Calculated properties

Crystal, Symmetry, System, Method, E_form [eV]
HfTaN2, "P-6m2, hexagonal", "V_{N}⁰ center, 36-atom supercell, elemental reference states", PET-OMAD-S (machine-learned potential), 2.75
ordered FeGa1.5Al1.5, "P2/m, monoclinic", "V_{Ga}⁰ center (site 1 of 3), 32-atom supercell, elemental reference states", PBE, 2.53